| Formula | Symmetry | Functional | Result |
|---|---|---|---|
| Co1 Cu1 Na1 O4 | P2/m | r2SCAN+U | C_abs/V of a small sphere in water (400–700 nm) 20 μm²/μm³; C_abs/V of a small sphere in water (700–1350 nm) 6.0 μm²/μm³ |
| Al4 Au1 Sc5 | P4/mmm | DFT-r2SCAN | C_abs/V of a small sphere in water (400–700 nm) 16 μm²/μm³; C_abs/V of a small sphere in water (700–1350 nm) 4.4 μm²/μm³ |
| Co5 La12 Ni1 | C2/m | r2SCAN+rVV10 | La 5d orbital occupancy per atom 2.2; lanthanum 5d band centre (filled states only, Fermi level at zero) -1.65 eV; La 4f orbital occupancy per atom 0.2; lanthanum 4f band centre (filled states only, Fermi level at zero) -1.45 eV; Co 3d orbital occupancy per atom 8.0; cobalt 3d band centre (filled states only, Fermi level at zero) -1.68 eV |
| Ac3 Cs3 Se8 Th1 | R-3m | r2SCAN+rVV10 | Th 5f orbital occupancy per atom 0.6; centre of gravity of the occupied Th 5f states with respect to the top of the valence band -0.47 eV; Se 4p orbital occupancy per atom 4.8; centre of gravity of the occupied Se 4p states with respect to the top of the valence band -0.93 eV |
| ordered Ta2.5Nb2.5Ir | C2/m | DFT-r2SCAN | ε_2^inter(0.5 eV) 110; ε_2^inter(0.75 eV) 85; ε_2^inter(1 eV) 64; ε_2^inter(1.25 eV) 49; ε_2^inter(1.5 eV) 39; ε_2^inter(2 eV) 27 |
| Am1 H6 Ir1 Na1 | F-43m | DFT-r2SCAN | electron effective mass m* 0.54 mₑ |
| C2 Ga1 Ge1 Mn4 | P-6m2 | r2SCAN+SOC | magneto-crystalline anisotropy energy density K_MCA -0.42 MJ/m³; magnetocrystalline anisotropy energy -0.060 meV per magnetic atom; spin part of the magnetisation 0.61 T |
| Sr2Fe2As2N | C2/m | r2SCAN shifted to the HSE06 gap | long-wavelength index of refraction 3.48; high-frequency dielectric constant 12.1; real part of the complex refractive index at 589 nm 3.89; long-wavelength refractive-index anisotropy 0.420; birefringence value (Δn) at λ = 589 nm 1.210; direct absorption edge (α = 1 μm⁻¹) 1.32 eV |
| C3 Mo2 Sc1 Y1 | Cm | DFT-r2SCAN | lightness in the CIE L*a*b* color space 73; CIELAB red-green coordinate a* 1; CIE 1976 b* coordinate 1; C* 2 |
| CsMgPO4·6H2O | F-43m | DFT-r2SCAN | electron effective mass m* 0.52 mₑ |
| aluminum thiophosphate | P21/c | r2SCAN+rVV10 | theoretical lowest direct bandgap 2.71 eV |
| Fe2MnGa | P4/mmm | DFT-r2SCAN | cell volume per atom 13 A^3/atom |
| Ca5 N2 S2 | C2/m | DFT-r2SCAN | magnitude of the S quadrupole coupling constant 4.74 MHz; highest ν_NQR(S) 2.37 MHz |
| Fe1 Mg1 O14 P4 V1 | P1 | r2SCAN+U | hole mass 19° off the (010) normal 32 mₑ |
| zirconium dioxide | P4/nbm | DFT-r2SCAN | energy separation between the two highest valence bands 0.00 eV |
| Ba2 Fe1 In1 O6 | Fm-3m | r2SCAN+U | Ba 5p orbital occupancy per atom 5.9; barium 5p band centre (filled states only, Fermi level at zero) -10.07 eV; Fe 3d orbital occupancy per atom 5.6; iron 3d band centre (filled states only, Fermi level at zero) -5.43 eV; In 5s orbital occupancy per atom 0.5; indium 5s band centre (filled states only, Fermi level at zero) -5.63 eV |